Simulation summary

When Sr4TaTi3O12 in Im-3m is calculated with HISS, the density of states within about 0.4 eV of the Fermi level is 0.152 states/eV per atom.